| Crystal | Symmetry | Case | Functional | Remark | Result |
|---|---|---|---|---|---|
| interstitial O in amorphous In-Ga-Zn oxide (In:Ga:Zn = 4:2:3) | - | at a site where it rests at charge 0 as a peroxide ion, with O bonded to Ga at 1.89 Å, Zn at 2.09 Å, and O bonded to Ga at 2.05 Å, Zn at 2.25 Å, In at 2.40 Å, Fermi level at the conduction band minimum, against ½O2 | HISS | a learned potential made the glass; not checked against measurements, and a related check on crystals missed; one site in one model | formation energy in charge state 0 0.82 eV; formation energy in charge state -2 -1.29 eV |
| cyclo[CCCHCHCH]* on Si-terminated CoSi2(111) | - | - | rev-vdW-DF2 | this method missed its lab check | reaction energy of formation from gaseous CH4 and gaseous H2 6.08 eV |
| Al(acac) adsorbed on Ru(10-11) | - | acac: acetylacetonate | optB88-vdW//rev-vdW-DF2 | the same calculation in rev-vdW-DF2 missed its lab check | formation energy relative to Al(s), CH4(g), H2O(g) and H2(g) 1.14 eV |
| vacant O site in amorphous In–Ga–Zn oxide (In:Ga:Zn = 1:3:6) | - | mean over 3 sites with 1 In + 1 Ga + 2 Zn around the O site, Fermi level at the conduction band minimum, against ½O2 | HSE06 | a learned potential made the glass; not checked against measurements; some of its traps are shallow in r2SCAN, and may ionise in a larger cell | formation energy in charge state 0 3.62 eV |
| MoCl adsorbed on Mo(110) precovered with 14.3 Si per nm² | - | 1.12 nm² cell | optB88-vdW//rev-vdW-DF2 | the same calculation in rev-vdW-DF2 missed its lab check on clean surfaces; the surface itself rearranges | E_form (ref. Mo(s), HCl(g), H2(g)) -1.13 eV; ΔΔE_ads vs. clean surface (positive = weaker binding) -0.26 eV |
| Rh(C2H4)2 on Rh(111) | - | - | rev-vdW-DF2 | this method missed its lab check | E_form (ref. Rh(s), CH4(g), H2(g)) 3.50 eV |
| interstitial molecular O2 in amorphous In-Ga-Zn-O with In:Ga:Zn of 2:1:1 | - | at a site beside a void where it rests at charge 0 as a triplet O2 molecule, with O bonded to no metal, and O bonded to Zn at 2.49 Å, Fermi level at the conduction band minimum, against O2 gas | HISS | a learned potential made the glass; not checked against measurements, and a related check on crystals missed; without dispersion; one site in one model | formation energy in charge state 0 1.25 eV; formation energy in charge state -1 0.40 eV |
| cubic tantalum(IV) carbide | Fm-3m | neutral missing Ta atom (VTa), rich limits set by the pure elements or spontaneous vacancies, ignoring other compounds | optB86b-vdW on r2SCAN geometries | not checked against measurements | energy of formation at Ta-rich chemical potentials 3.07 eV; energy of formation at C-rich chemical potentials 2.47 eV |
| interstitial H near the interface of Al2O3 on As-terminated In0.5Ga0.5As(001) | - | 5.0 Å into the amorphous Al2O3 from interface 1, the upper As-terminated (001) face of In0.5Ga0.5As against Al2O3, bonded to 1 O at charge +1, bonded to 2 Al at charge -1, Fermi level at the VBM of In0.5Ga0.5As, against H2 molecules | r2SCAN | one site in one model; its depth differs with its charge; not checked against measurements | defect formation energy in charge state -1 0.29 eV |
| Ir(cyclo[CCHCHCHCH])(C2H4)2 adsorbed on Si-terminated IrSi(011) (axes b < a < c) | - | - | rev-vdW-DF2 | this method missed its lab check | E_form (ref. Ir(s), CH4(g), H2(g)) 8.56 eV |
| AlH(EtCp) adsorbed on Al/Ni-terminated NiAl(110) | - | - | RPBE//rev-vdW-DF2 | the same calculation in rev-vdW-DF2 missed its lab check; some starts fell apart, so it may be short-lived | E_form (ref. Al(s), CH4(g), H2(g)) 7.55 eV |
| interstitial H near the interface of orthorhombic Hf0.5Zr0.5O2(100) on amorphous SiO2 | - | 2.7 Å into the amorphous SiO2 from interface 2, bonded to 1 O at charge +1, bonded to 1 Si + 1 Zr at charge -1, Fermi level at the VBM of orthorhombic Hf0.5Zr0.5O2, against H2 molecules | HSE06 | one site in one model; not checked against measurements | defect formation energy in charge state 0 2.27 eV |